crystal, space group, theory, calculated least direct gap [eV], density [g/cm³], energy above competing phases [meV/atom], measured
magnesium orthotitanate, "Imma, No. 74", hybrid DFT (HSE06), 5.23, 3.57, 25, "Mg2TiO4 (cubic, Fd-3m): density 3520 kg/m³"